Simulation summary

Neutral antisite Ga on the Al sublattice (Ga_Al) in Hf2Ga2Al in Fdd2 (30-atom cell, chemical potentials of the pure elements) was studied in SevenNet-l3i5 (machine-learned potential), where its E_f equals 0.06 eV. Within r²SCAN, a neutral Ge-site vacancy (V_Ge) (site 1 of 2) in Sn5Ge2Si3 in Imm2 (30-atom cell, chemical potentials of the pure elements) is found to have an E_f of 0.65 eV. Within HSE, a neutral O-site vacancy (V_O) (2-fold site) in ScAgCr2O8 in I-4m2 (36-atom cell, chemical potentials of the pure elements) is found to have an E_f of 0.64 eV. Within GGA-PBEsol, neutral antisite Na on the Rb sublattice (Na_Rb) in CsRbNa2Se2 in P4mm (24-atom cell, chemical potentials of the pure elements) is found to have an E_f of 0.63 eV.